Simulation summary

orthorhombic GeSi3C3Sn in Pmm2 / r2SCAN+rVV10 (remark: doubtful: it includes the strain energy of another functional's geometry) / E_form 0.20 eV atom⁻¹
rhombohedral MgZnSiGeO6 in R3 / PBE+D3 / E_form -2.30 eV atom⁻¹
ZrO2 in P42/nmc / SevenNet-0 (machine-learned potential) / E_form -3.33 eV atom⁻¹; vs experimental value: ZrO2 (phase not stated): formation enthalpy = -258.2 kcal/mol (298 K)
TiMoN2 in P3m1 / WC (remark: doubtful: it includes the strain energy of another functional's geometry) / E_form -1.35 eV atom⁻¹
hexagonal Mn3Pt in P63/mmc / LDA / E_form -0.25 eV atom⁻¹
beta-indium monoselenide / LDA / E_form -0.47 eV atom⁻¹; vs experimental value: InSe (rhombohedral, R3m): formation enthalpy = -118 kJ/mol (298 K)
BaCaGa8 in Cmmm / PBE / E_form -0.39 eV atom⁻¹
Ni2Cu5 in C2/m / PBE (remark: doubtful: it includes the strain energy of another functional's geometry) / E_form 0.04 eV atom⁻¹
rhombohedral Ga4AlP5 in R3m / PBEsol / E_form -0.44 eV atom⁻¹
tetragonal ScBSe3 in I-4m2 / PET-MAD-S 1.6 (machine-learned potential) / E_form -0.81 eV atom⁻¹
Ga2SbAs in P4mm, sheet, 1 layer / PBE+D3(BJ) / E_form 0.18 eV atom⁻¹
In3Ga2AlN6 in P3m1 / r2SCAN (remark: doubtful: it includes the strain energy of another functional's geometry) / E_form -0.43 eV atom⁻¹
FeOCl-type titanium nitride iodide, two-dimensional structure, 1-layer slab / MACE-MPA-0 (machine-learned potential) (remark: doubtful: it includes the strain energy of another functional's geometry) / E_form -1.27 eV atom⁻¹
tetragonal PbSnO2 in I-4m2 / rVV10 / E_form -1.35 eV atom⁻¹
orthorhombic SbNbTe4 in Pmn21, two-dimensional structure, 1-layer slab / LDA (remark: doubtful: it includes the strain energy of another functional's geometry) / E_form -0.05 eV atom⁻¹
HfZrTi2O8 in I-4 / PBEsol (remark: doubtful: it includes the strain energy of another functional's geometry) / E_form -3.36 eV atom⁻¹